- SrCa2WN4 (No. 31): DFT (r2SCAN) energy above hull 18 meV/atom, cohesive energy 5.37 eV/atom, density 4.83 g/cm³, formation energy with spin-orbit coupling -1.229 eV/atom